We ran DFT-r2SCAN on In6AsSb5 [P-1] and found that its near-Fermi-level density of states (DOS, window half-width ≈ 0.4 eV) is 0.525 states/eV per atom.

We ran HSE12s on the (1 0 1) Sr₃Co₂O₄Cl₂ surface [I4/mmm] (slab thickness = 11.4 Å) (remark: doubtful: the run may have ended in a false, metastable or unconverged electronic or spin state) and found that its maximum spin magnetic moment on a single atom is 2.664 Bohr magnetons.